{"formula": "product complex of the gas-phase silylation YCp3 + SiH4 → Y(SiH3)Cp2 + CpH", "case": "in the singlet electronic state", "xc": "PW6B95-D3(BJ)//ωB97X-D3(BJ)", "remark": "not checked against measurements", "ΔH(298 K) relative to separated reactants [kJ mol⁻¹]": 98.5}
{"formula": "reactant complex of the gas-phase abstraction Hf(N(CH3)2)3Cp + OH → Hf(CH3NCH2)(N(CH3)2)2Cp + H2O", "case": "multiplicity = 2", "xc": "ωB97M-V//ωB97X-D3(BJ)", "remark": "not checked against measurements", "ΔH(298 K) relative to separated reactants [kJ mol⁻¹]": -211.6}
{"formula": "complex between the products HfH3I and HI of the gas-phase HfH2I2 + H2 protolysis", "case": "in the singlet electronic state", "xc": "PBE0-D3(BJ)//ωB97X-D3(BJ)", "remark": "not checked against measurements", "ΔH(298 K) relative to separated reactants [kJ mol⁻¹]": 153.4}
{"formula": "intermediate in the gas-phase ligand-exchange reaction Ru(CH3)2Cl2 + Al(CH3)3 → Ru(CH3)3Cl + Al(CH3)2Cl", "case": "total spin 1, having the pre-existing bonds as well as the new ones", "xc": "ωB97M-V//ωB97X-D3(BJ)", "remark": "not checked against measurements", "ΔH(298 K) relative to separated reactants [kJ mol⁻¹]": -90.9}
{"formula": "product complex of the gas-phase abstraction WH2Cp2 + O → WHCp2 + OH", "case": "triplet state", "xc": "PW6B95-D3(BJ)//ωB97X-D3(BJ)", "remark": "not checked against measurements; strong spin-orbit coupling is left out", "ΔH(298 K) relative to separated reactants [kJ mol⁻¹]": -334.5}
{"formula": "product complex of the gas-phase protolysis MoH2(EtCp)2 + N2H4 → MoH2(NH2NH)(EtCp) + EtCpH", "case": "singlet; EtCpH: 1-ethylcyclopentadiene", "xc": "r2SCAN-D4//ωB97X-D3(BJ)", "remark": "not checked against measurements", "ΔH(298 K) relative to separated reactants [kJ mol⁻¹]": 62.6}
{"formula": "the product complex of the gas-phase silylation Pt(acac)2 + SiH2Cl2 → Pt(SiHCl2)(acac) + Hacac", "case": "singlet; Hacac: acetylacetone (enol), acac: acetylacetonate", "xc": "ωB97M-V//ωB97X-D3(BJ)", "remark": "not checked against measurements", "ΔH(298 K) relative to separated reactants [kJ mol⁻¹]": -46.7}
{"formula": "reactant-side complex along the gas-phase abstraction path from WO2Cl2 + GeH3 to WO2Cl + GeH3Cl", "case": "multiplicity = 2", "xc": "r2SCAN-D4//ωB97X-D3(BJ)", "remark": "not checked against measurements; strong spin-orbit coupling is left out", "ΔH(298 K) relative to separated reactants [kJ mol⁻¹]": -20.9}
{"formula": "encounter complex for gas-phase conversion of RuF5 and Al(C2H5)3 into Ru(C2H5)F4 and Al(C2H5)2F by ligand exchange", "case": "spin-3/2 state", "xc": "PW6B95-D3(BJ)//ωB97X-D3(BJ)", "remark": "not checked against measurements", "ΔH(298 K) relative to separated reactants [kJ mol⁻¹]": -277.2}
{"formula": "product complex of the vapor-phase ligand redistribution MoF5 + SiH2Cl2 → MoHF4 + SiHCl2F", "case": "multiplicity = 2", "xc": "ωB97M-V//ωB97X-D3(BJ)", "remark": "not checked against measurements", "ΔH(298 K) relative to separated reactants [kJ mol⁻¹]": -81.8}
{"formula": "the product complex of the gas-phase ligand exchange Ir(hfac)(CO)2 + AlCl3 → IrCl(CO)2 + Al(hfac)Cl2", "case": "singlet; hfac: hexafluoroacetylacetonate", "xc": "r2SCAN-D4//ωB97X-D3(BJ)", "remark": "not checked against measurements", "ΔH(298 K) relative to separated reactants [kJ mol⁻¹]": -140.1}
{"formula": "product complex of the gas-phase reaction Hf(CH3O)(MeCp)2(CH3) + HOSiH2OSiH2OH → Hf(OSiH2OSiH2OH)(MeCp)2(CH3) + CH3OH", "case": "singlet; path: proton relay through the neighboring OH; second reactant: a molecular model of a pair of neighbouring silanols; surface modeled: silica", "xc": "r2SCAN-D4//ωB97X-D3(BJ)", "remark": "not checked against measurements", "ΔH(298 K) relative to separated reactants [kJ mol⁻¹]": -66.6}
{"formula": "the reactant complex of the gas-phase protolysis WO(CH3O)2Cl2 + CH3OH → WO(CH3O)3Cl + HCl", "case": "singlet", "xc": "r2SCAN-D4//ωB97X-D3(BJ)", "remark": "not checked against measurements", "ΔH(298 K) relative to separated reactants [kJ mol⁻¹]": -51.4}
{"formula": "prereaction complex for gas-phase formation of GaBrF2 and HF from GaF3 and HBr by protonolysis", "case": "in the singlet electronic state", "xc": "PW6B95-D3(BJ)//ωB97X-D3(BJ)", "remark": "not checked against measurements", "ΔH(298 K) relative to separated reactants [kJ mol⁻¹]": -43.6}
{"formula": "prereaction complex for gas-phase formation of In(PH2)F2 and HF from InF3 and PH3 by protonolysis", "case": "in the singlet electronic state", "xc": "PW6B95-D3(BJ)//ωB97X-D3(BJ)", "remark": "not checked against measurements", "ΔH(298 K) relative to separated reactants [kJ mol⁻¹]": -80.9}
{"formula": "product complex of the vapor-phase ligand redistribution TaHCl4 + AlH3 → TaH2Cl3 + AlH2Cl", "case": "in the singlet electronic state", "xc": "ωB97M-V//ωB97X-D3(BJ)", "remark": "not checked against measurements", "ΔH(298 K) relative to separated reactants [kJ mol⁻¹]": -153.6}